We ran r²SCAN on an In atom (bonded to 4 O; to 5 O without the defect; 2.72 Å from the defect) at an O vacancy (charge 0; the missing O was bonded to 2 In and 2 Ga; nearest metals Ga at 1.7 Å, In at 1.9 Å, Ga at 2.6 Å, In at 2.7 Å and Ga at 3.6 Å) in amorphous In-Ga-Zn oxide (In:Ga:Zn = 2:3:1) (remark: such values missed their lab check, which had only other elements; a learned potential made the glass) and found that its quadrupole coupling C_Q of ¹¹⁵In is 277 MHz and its field-gradient asymmetry η is 0.36. When an In atom (neighbours O at 2.05, 2.10, 2.11, 2.12 and 2.32 Å; nearest metal In at 3.08 Å; 2.45 Å from the defect) at an O vacancy (charge +2; the missing O was bonded to 2 In and 1 Ga; nearest metals Ga at 2.3 Å, In at 2.5 Å, In at 2.5 Å, Ga at 2.6 Å and In at 2.9 Å) in amorphous In-Ga oxide (In:Ga = 3:1) is calculated with HSE06 on r2SCAN geometries (remark: such values missed their lab check, which had only other elements; a learned potential made the glass), the quadrupole coupling C_Q of ¹¹⁵In is 370 MHz and the field-gradient asymmetry η is 0.67. When an In atom (bonded to 6 O; 3.54 Å from the defect) at an O vacancy holding one H (charge +1; as H on metal; the missing O was bonded to 2 In and 2 Ga; nearest metals Ga at 1.8 Å, Ga at 2.1 Å, In at 2.5 Å, In at 2.6 Å and In at 3.6 Å) in amorphous In-Ga-Zn oxide (In:Ga:Zn = 3:2:1) is calculated with r²SCAN (remark: such values missed their lab check, which had only other elements; a learned potential made the glass), the quadrupole coupling C_Q of ¹¹⁵In is 160 MHz and the field-gradient asymmetry η is 0.44. We ran HSE06 on r2SCAN geometries on an In atom (bonded to 6 O; 3.96 Å from the defect) at interstitial H (charge -1; as a hydroxyl; nearest metals Ga at 2.4 Å, Ga at 2.5 Å, In at 2.6 Å, In at 2.7 Å and Zn at 3.2 Å) in amorphous oxide with a metal composition of In:Ga:Zn = 3:1:2 (remark: such values missed their lab check, which had only other elements; a learned potential made the glass; it may ionize in a larger cell; metals trap two of the electrons, and in HSE06 such forms are almost never as stable as charge +1; the sign means little, as η is near 1) and found that its quadrupole coupling C_Q of ¹¹⁵In is 172 MHz. When an In atom (bonded to 6 O; 2.62 Å from the defect) at an O vacancy holding two H (charge +2; as one H on metal and a hydroxyl; the missing O was bonded to 1 In and 3 Zn; nearest metals Zn at 1.7 Å, In at 1.9 Å, Zn at 2.2 Å, Zn at 2.7 Å and In at 3.3 Å) in non-crystalline In-Zn oxide of metal composition In:Zn = 1:2 is calculated with LAK on r2SCAN geometries (remark: such values missed their lab check, which had only other elements; a learned potential made the glass), the quadrupole coupling C_Q of ¹¹⁵In is -114 MHz. We ran HSE06 on r2SCAN geometries on an In atom (bonded to 6 O at 2.08 to 2.59 Å) in amorphous oxide with a metal composition of In:Ga:Zn = 3:1:1 (quenched structure 8, no defects) (remark: such values missed their lab check, which had only other elements; a learned potential made the glass) and found that its quadrupole coupling C_Q of ¹¹⁵In is 223 MHz. When an In atom (bonded to 5 O; to 6 O without the defect; 2.99 Å from the defect) at interstitial H (charge -1; as H on metal; nearest metals Ga at 1.6 Å, In at 2.5 Å, In at 2.8 Å, In at 3.0 Å and Ga at 3.2 Å) in non-crystalline In-Ga oxide of metal composition In:Ga = 2:1 is calculated with LAK on r2SCAN geometries (remark: such values missed their lab check, which had only other elements; a learned potential made the glass; usually not the lowest form at this charge), the quadrupole coupling C_Q of ¹¹⁵In is 210 MHz. We ran r²SCAN on an In atom (bonded to 6 O; to 5 O without the defect; 3.91 Å from the defect) at an O vacancy holding one H (charge -1; as H on metal; the missing O was bonded to 2 In and 1 Ga; nearest metals Ga at 1.6 Å, In at 1.6 Å, In at 2.8 Å, Ga at 3.2 Å and Zn at 3.5 Å) in amorphous oxide with a metal composition of In:Ga:Zn = 2:1:2 (remark: such values missed their lab check, which had only other elements; a learned potential made the glass; it may ionize in a larger cell; metals trap two of the electrons, and in HSE06 such forms are almost never as stable as charge +1) and found that its quadrupole coupling C_Q of ¹¹⁵In is 182 MHz and its field-gradient asymmetry η is 0.86.